DFT results

[scalar-relativistic ωB97M-V] free pair of neutral cobalt and hafnium atoms, pair energy minus the sum of the isolated-atom energies, lowest state found (remark: not checked against measurements): energy relative to the separated atoms at R = 0.3 Å = 10607.4 eV, energy relative to the separated atoms at R = 0.35 Å = 7016.5 eV, energy relative to the separated atoms at R = 0.4 Å = 4726.5 eV, energy relative to the separated atoms at R = 0.45 Å = 3276.1 eV, energy relative to the separated atoms at R = 0.5 Å = 2336.3 eV, energy relative to the separated atoms at R = 0.6 Å = 1251.1 eV
[scalar-relativistic LDA] free pair of neutral fluorine and hafnium atoms, pair energy minus the sum of the isolated-atom energies, lowest state found (remark: not checked against measurements; lacks spin-orbit coupling, which matters here): energy relative to the separated atoms at R = 1.4 Å = -1.543 eV, energy relative to the separated atoms at R = 1.5 Å = -4.982 eV, energy relative to the separated atoms at R = 1.6 Å = -6.885 eV
[scalar-relativistic PBE0] free pair of neutral copper and tantalum atoms, pair energy minus the sum of the isolated-atom energies, lowest state found (remark: not checked against measurements): energy relative to the separated atoms at R = 0.35 Å = 7512.6 eV, energy relative to the separated atoms at R = 0.4 Å = 5051.1 eV, energy relative to the separated atoms at R = 0.45 Å = 3518.9 eV, energy relative to the separated atoms at R = 0.5 Å = 2519.6 eV, energy relative to the separated atoms at R = 0.6 Å = 1346.3 eV, energy relative to the separated atoms at R = 0.7 Å = 727.7 eV
[scalar-relativistic LDA] an isolated pair of neutral Sb atoms, lowest electronic state found, relative to the separate atoms (remark: not checked against measurements): energy relative to the separated atoms at R = 0.35 Å = 9489.2 eV, energy relative to the separated atoms at R = 0.4 Å = 6629.8 eV, energy relative to the separated atoms at R = 0.45 Å = 4813.5 eV, energy relative to the separated atoms at R = 0.5 Å = 3568.3 eV, energy relative to the separated atoms at R = 0.6 Å = 2018.5 eV, energy relative to the separated atoms at R = 0.7 Å = 1180.4 eV
[scalar-relativistic CCSD(T)] an isolated pair of neutral Se and Ir atoms, lowest electronic state found, relative to the separate atoms (remark: not checked against measurements; lacks spin-orbit coupling, which matters here): energy relative to the separated atoms at R = 1.8 Å = -0.362 eV, energy relative to the separated atoms at R = 2 Å = -3.063 eV
[scalar-relativistic LDA] an isolated pair of neutral Rh and I atoms, lowest electronic state found, relative to the separate atoms (remark: not checked against measurements): energy relative to the separated atoms at R = 1.4 Å = 41.89 eV, energy relative to the separated atoms at R = 1.5 Å = 25.11 eV, energy relative to the separated atoms at R = 1.6 Å = 14.28 eV, energy relative to the separated atoms at R = 1.8 Å = 2.746 eV, energy relative to the separated atoms at R = 2 Å = -1.905 eV, energy relative to the separated atoms at R = 2.2 Å = -3.542 eV
[scalar-relativistic r²SCAN] an isolated pair of neutral Hf and Re atoms, lowest electronic state found, relative to the separate atoms (remark: not checked against measurements; lacks spin-orbit coupling, which matters here): energy relative to the separated atoms at R = 1.1 Å = 153.5 eV, energy relative to the separated atoms at R = 1.2 Å = 91.02 eV, energy relative to the separated atoms at R = 1.3 Å = 53.07 eV, energy relative to the separated atoms at R = 1.4 Å = 29.82 eV, energy relative to the separated atoms at R = 1.5 Å = 15.69 eV, energy relative to the separated atoms at R = 1.6 Å = 7.296 eV
[scalar-relativistic CCSD(T)] free pair of neutral carbon and selenium atoms, pair energy minus the sum of the isolated-atom energies, lowest state found (remark: not checked against measurements): energy relative to the separated atoms at R = 0.9 Å = 56.77 eV, energy relative to the separated atoms at R = 1 Å = 31.87 eV, energy relative to the separated atoms at R = 1.1 Å = 15.90 eV, energy relative to the separated atoms at R = 1.2 Å = 5.972 eV, energy relative to the separated atoms at R = 1.3 Å = 0.016 eV, energy relative to the separated atoms at R = 1.4 Å = -3.384 eV
[scalar-relativistic ωB97M-V] free pair of neutral germanium and rubidium atoms, pair energy minus the sum of the isolated-atom energies, lowest state found (remark: not checked against measurements): energy relative to the separated atoms at R = 1.3 Å = 45.45 eV, energy relative to the separated atoms at R = 1.4 Å = 31.16 eV, energy relative to the separated atoms at R = 1.5 Å = 21.47 eV, energy relative to the separated atoms at R = 1.6 Å = 14.88 eV, energy relative to the separated atoms at R = 1.8 Å = 7.214 eV, energy relative to the separated atoms at R = 2 Å = 3.433 eV
[scalar-relativistic MP2] free pair of neutral helium and iridium atoms, pair energy minus the sum of the isolated-atom energies, lowest state found (remark: not checked against measurements): energy relative to the separated atoms at R = 0.35 Å = 692.6 eV, energy relative to the separated atoms at R = 0.4 Å = 487.7 eV, energy relative to the separated atoms at R = 0.45 Å = 349.4 eV, energy relative to the separated atoms at R = 0.5 Å = 254.0 eV
[scalar-relativistic PBE0] free pair of neutral nickel and xenon atoms, pair energy minus the sum of the isolated-atom energies, lowest state found (remark: not checked against measurements): energy relative to the separated atoms at R = 0.3 Å = 9207.1 eV, energy relative to the separated atoms at R = 0.35 Å = 6186.8 eV, energy relative to the separated atoms at R = 0.4 Å = 4346.0 eV, energy relative to the separated atoms at R = 0.45 Å = 3088.5 eV, energy relative to the separated atoms at R = 0.5 Å = 2200.5 eV, energy relative to the separated atoms at R = 0.6 Å = 1195.6 eV
[scalar-relativistic PBE0] free pair of neutral argon and gold atoms, pair energy minus the sum of the isolated-atom energies, lowest state found (remark: not checked against measurements): energy relative to the separated atoms at R = 1.3 Å = 42.01 eV, energy relative to the separated atoms at R = 1.4 Å = 27.65 eV, energy relative to the separated atoms at R = 1.5 Å = 18.16 eV, energy relative to the separated atoms at R = 1.6 Å = 11.90 eV, energy relative to the separated atoms at R = 1.8 Å = 5.132 eV, energy relative to the separated atoms at R = 2 Å = 2.280 eV